DFT results

MS1 gives Bi substituting for Te (6-fold site) in K2Te3 (Pnma) (1 in 24) a total spin magnetic moment of the cell of 0.996 μ_B and a largest local magnetic moment (spin contribution) of 0.290 μ_B.

HISS predicts that the (110) surface plane of Y4ScAu5 (P4/mmm) (4.9 Å thick) has a theoretical band-gap energy of 0.00 eV.